Computed values

TaP (tantalum monophosphide) [I4₁md, #109], isolated [110] wire in vacuum, 0.77 nm in diameter,, 14-atom Ta₇P₇ repeat unit by RPBE on rescaled r2SCAN geometries (remark: not checked against measurements; partly reconstructed from the ideal cut) -> excess energy over the bulk crystal (0 K) 0.822 eV/atom, excess energy per nominal surface area (0 K) 1.59 J/m²
Ru (elemental ruthenium) [P6₃/mmc, #194], substrate-free layer, 0.47 nm thick, parallel to the (101̄0) plane, 4-atomic-layer slab, Ru-terminated on both sides with an unrelaxed first interlayer spacing of 0.78 Å by RPBE on rescaled r2SCAN geometries (remark: not checked against measurements) -> excess energy over the bulk crystal (0 K) 0.950 eV/atom, excess energy per nominal surface area (0 K) 2.58 J/m²
Cu (copper) [Fm3̄m, #225], substrate-free layer, 0.51 nm thick, parallel to the (110) plane, 4-layer slab by RPBE on rescaled r2SCAN geometries (remark: not checked against measurements) -> excess energy over the bulk crystal (0 K) 0.390 eV/atom, excess energy per nominal surface area (0 K) 1.31 J/m²
Ni₂Si (dinickel silicide) [Pnma, #62], substrate-free layer, 0.18 nm thick, parallel to the (010) plane, number of atomic layers N = 1 by RPBE on rescaled r2SCAN geometries (remark: not checked against measurements) -> excess energy over the bulk crystal (0 K) 1.235 eV/atom, excess energy per nominal surface area (0 K) 1.65 J/m²